Computed values

formula, system, functional, remark, result
wurtzite aluminium nitride, "P_Al defect, charge +2, atom: Al with 4 N at 1.86 to 2.01 Å, 3.1 Å from the defect", r2SCAN ΔSCF, "such values missed their lab check, which had only other elements", core-level Al 2p binding-energy shift (relative to the perfect crystal) 1.23 eV; initial-state part of the Al 2p shift (relative to the perfect crystal) 1.23 eV; final-state (screening) part of the Al 2p shift (relative to the perfect crystal) 0.00 eV
Al₂O₃ layer on the 4H-SiC(0001) surface, Al atom (bonded to 6 O at 1.74 to 2.07 Å; 5.8 Å into the amorphous Al2O3 from the interface at the C face (000-1) of 4H-SiC) in a stack, PBEsol ΔSCF on HSE06 geometries, atoms' shifts narrowly missed their lab check; one small model of the interface; the frozen core made Al's shifts 12% off in test molecules, core-level Al 2p binding-energy shift (relative to the mean line inside the amorphous Al2O3) -0.44 eV; initial-state part of the Al 2p shift (relative to the mean line inside the amorphous Al2O3) -0.38 eV; final-state (screening) part of the Al 2p shift (relative to the mean line inside the amorphous Al2O3) -0.06 eV
bilayer of a-HfO₂ on top of a-Al₂O₃, Al atom (bonded to 5 O at 1.79 to 2.19 Å; 1.7 Å from the defect's centre; 2.0 Å into the amorphous Al2O3 from the interface) at an O vacancy (charge +2; 0.3 Å into the amorphous Al2O3 from the interface) in a stack, PBEsol ΔSCF on HSE06 geometries, atoms' shifts narrowly missed their lab check; one small model of the interface; includes a wider rearrangement of the stack; atoms move off their sites; the defect has rebonded away from its first site; the frozen core made Al's shifts 12% off in test molecules, core-level Al 2p binding-energy shift (relative to the mean line inside the amorphous Al2O3 without the defect) 0.57 eV; initial-state part of the Al 2p shift (relative to the mean line inside the amorphous Al2O3 without the defect) 0.69 eV; final-state (screening) part of the Al 2p shift (relative to the mean line inside the amorphous Al2O3 without the defect) -0.12 eV
monolayer MoS₂ capped with amorphous Al₂O₃, Al atom (bonded to 5 O at 1.77 to 2.01 Å; 4.8 Å into the amorphous Al2O3 from the interface) in a stack, r2SCAN ΔSCF on HSE06+D3(BJ) geometries, atoms' shifts narrowly missed their lab check; one small model of the interface; the frozen core made Al's shifts 12% off in test molecules, core-level Al 2p binding-energy shift (relative to the mean line inside the amorphous Al2O3) 0.24 eV